DFT results

ZnSnSb2 (I-42d), +1.5% biaxial strain in the (110) plane by GAM (remark: without LO-TO splitting) → ω_max(Γ) 164 cm^-1
TiNi₃In₂ (P4/mmm) by PBEsol → ρ(300 K) 23.4 uOhm cm
CaZr₂Pt₂ (I4/mmm) by r2SCAN → formation energy -0.93 eV per atom
zirconium trisulphide (ZrS₃) (P2₁/m), [010] axis strained uniaxially by -3% by HSE06+D3(BJ) (remark: without LO-TO splitting) → ω_max(Γ) 554 cm^-1 [observed: unstrained ZrS3 (ZrSe3 type, P21/m): highest zone-centre phonon = 530 cm⁻¹ (Ag mode, S-S pair stretch, Raman)]
ordered Ag₂Te₀.₅Se₀.₅ (P2₁) by LDA (remark: doubtful: it includes the strain energy of another functional's geometry) → formation energy 0.03 eV per atom
NiAgAl₂ (Fm3̄m) by PET-OMat-S (machine-learned potential) → bulk modulus K 128 GPa
L12 Ni₃Ge by LAK → mean atomic volume 11.6 Å³/atom
Lu₃Pd₆Ag₂Au (C2/m) by PET-OMat-S (machine-learned potential) → formation energy -0.82 eV per atom